* Zr4Fe4Si7 (I4/mmm): r²SCAN unscreened plasma energy of the conduction electrons 1.59 eV, lowest principal unscreened plasma frequency 1.32 eV, lowest bulk plasmon energy 19.90 eV, total solar absorptance of an opaque surface 47 %, VLT (10 nm film) 24 %, hyperbolic window width 0.00 eV
* FrKHfO3 (Cmcm): r²SCAN avg. Bader vol. (Fr) 38.8 Å3, avg. Bader vol. (K) 18.5 Å3, avg. Bader vol. (Hf) 11.5 Å3, avg. Bader vol. (O) 17.6 Å3
* Ti2CP (P63/mmc): r²SCAN stiffness matrix element C11 307 GPa, stiffness matrix element C12 111 GPa, stiffness matrix element C13 138 GPa, stiffness matrix element C33 377 GPa, stiffness matrix element C44 178 GPa
* ScCoGa2 (Cmcm): r²SCAN resistivity × MFP, worst axis 12.6 ×10⁻¹⁶ Ω m²
* La2Cu2Al (P4/mbm): r²SCAN orbital-resolved DOS at E_F for La 5d (eV⁻¹ per La atom) 0.96, orbital-resolved DOS at E_F for La 4f (eV⁻¹ per La atom) 0.11, orbital-resolved DOS at E_F for Cu 3d (eV⁻¹ per Cu atom) 0.077, orbital-resolved DOS at E_F for Al 3p (eV⁻¹ per Al atom) 0.57
* SrTl2Po2 (R-3m): r²SCAN r²SCAN energy gap without spin-orbit interaction 1.23 eV
* Zr2Rh2Au (P4/mbm): r²SCAN unscreened plasma energy of the conduction electrons 3.69 eV, lowest principal unscreened plasma frequency 3.59 eV, lowest bulk plasmon energy 12.05 eV, total solar absorptance of an opaque surface 43 %, VLT (10 nm film) 27 %, hyperbolic window width 0.00 eV
* Cs3NaPu2Cl9 (P-3m1): r²SCAN+rVV10 calculated band gap in the presence of spin-orbit coupling 0.00 eV
* C4H12FeN10S4 (P-1): r²SCAN+rVV10 electron effective mass along [10−1] 0.70 m₀, effective electron mass at 7° to the [110] direction 7.3 m₀
* Y8BSe3S4 (R-3m): r²SCAN imaginary part of the interband dielectric function at 0.5 eV 48, imaginary part of the interband dielectric function at 0.75 eV 21, imaginary part of the interband dielectric function at 1 eV 14, imaginary part of the interband dielectric function at 1.25 eV 8.5, imaginary part of the interband dielectric function at 1.5 eV 7.0, imaginary part of the interband dielectric function at 2 eV 4.9
* Mg3AuGa3 (C2/m): r²SCAN imaginary part of the interband dielectric function at 3 eV 17, imaginary part of the interband dielectric function at 5 eV 3.4
* HfMn2B2 (I4/mmm): r²SCAN average Bader charge of Hf 1.76 e, average Bader charge of Mn 0.29 e, average Bader charge of B -1.17 e
* CsBiSiS4 (P21/c): r²SCAN+rVV10 S 3p electron count per atom (filled states) 4.7, barycentre of the filled part of the S 3p band referenced to the valence band edge E_v -1.83 eV
* Sc3N2 (P-3m1): r²SCAN L* value 69, CIELAB a* (+ red, − green) 3, b* value 26, chroma in the CIE L*a*b* colour space 27
* AuScAs2O7 (C2): HSE calculated E_g^dir 3.71 eV, calculated band gap in the presence of spin-orbit coupling 2.95 eV, calculated min. direct gap (incl. SOC) 3.39 eV
* MgMn6GaGe5 (Cm): r²SCAN E_form -0.1 eV/atom
* Sr3In3Sn2 (Cmcm): r²SCAN Re ε_r at 633 nm wavelength 5.9, imaginary part of the relative permittivity at 633 nm 26
* RbScSnBr6 (P312): r²SCAN+rVV10 magnitude of C_Q(Br) 95.7 MHz, highest NQR transition frequency for Br 49.4 MHz
* Mg3Pd12Zn (P4/mmm): r²SCAN reflectance (λ = 450 nm) 62 %, reflectance (λ = 550 nm) 59 %, reflectance (λ = 633 nm) 58 %, reflectance (λ = 650 nm) 59 %
* Co4CuGa5 (P4/mmm): r²SCAN relative change in magnetic moment per unit volumetric strain, (dM/M)/(dV/V) 2.28, bulk modulus of elasticity 168 GPa
* La4Y3ScSe8 (R-3m): r²SCAN+rVV10 zz component of the Y electric-field-gradient tensor in its principal axis system 0.34 ×10²¹ V/m², asymmetry parameter of the electric field gradient at Y 0.52, zz component of the Sc electric-field-gradient tensor in its principal axis system -0.15 ×10²¹ V/m², asymmetry parameter of the electric field gradient at Sc 0.00, magnitude of C_Q(Sc) 0.817 MHz, highest NQR transition frequency for Sc 0.175 MHz
* Ca10Si6F (I-42m): r²SCAN nearest-neighbour Ca–F distance 2.34 Å, nearest-neighbour Si–Si distance 2.41 Å, nearest-neighbour Ca–Si distance 3.05 Å
* TiNbIn (C2/m): r²SCAN L* value 78, CIELAB a* (+ red, − green) -2, b* value 1, chroma in the CIE L*a*b* colour space 2
* C7H6AgI2NS (P21/c): r²SCAN+rVV10 nearest-neighbour Ag–I distance 2.82 Å
* RbKThCl6 (P-31c): r²SCAN+rVV10 electron effective mass m_n* (density of states) 32 m₀, conduction-band effective DOS at 300 K 4.5e+21 per cm³, energy offset of the second conduction band from the first 0.00 eV, hole effective mass m_p* 8.4 m₀, m*_DOS,h 11 m₀, N_V (300 K) 9.6e+20 per cm³
* Mn6Fe6GeSi3 (R-3m): r²SCAN orbital-resolved DOS at E_F for Mn 3d (eV⁻¹ per Mn atom) 0.38, orbital-resolved DOS at E_F for Fe 3d (eV⁻¹ per Fe atom) 0.65, orbital-resolved DOS at E_F for Ge 4s (eV⁻¹ per Ge atom) 0.012, orbital-resolved DOS at E_F for Ge 4p (eV⁻¹ per Ge atom) 0.12, orbital-resolved DOS at E_F for Si 3p (eV⁻¹ per Si atom) 0.087
* SrZnAsI (R-3m): r²SCAN+rVV10 shifted to the HSE06 gap long-wavelength index of refraction 2.60, high-frequency dielectric constant 6.78, n at 589 nm 2.97, birefringence in the long-wavelength limit 0.162, Δn(589 nm) 0.407, direct optical absorption onset E_onset at 1 μm⁻¹ 1.97 eV
* Th7Co3 (P63mc): r²SCAN electronic density of states N(E_F) with SO coupling 1.11 per eV per atom
* K2NpBr4Cl2 (C2/m): r²SCAN+U magnetic moment per atom 0.3 μB per atom
* Ti4AuSiN2 (P-6m2): r²SCAN L* value 78, CIELAB a* (+ red, − green) -3, b* value 1, chroma in the CIE L*a*b* colour space 3
* InCrF3 (C2/m): r²SCAN + SOC magnetocrystalline anisotropy coefficient 0.71 MJ/m³, magnetocrystalline energy 0.34 meV per magnetic atom
* Pd3Cu7 (C2/m): r²SCAN L* value 83, CIELAB a* (+ red, − green) 1, b* value 6, chroma in the CIE L*a*b* colour space 6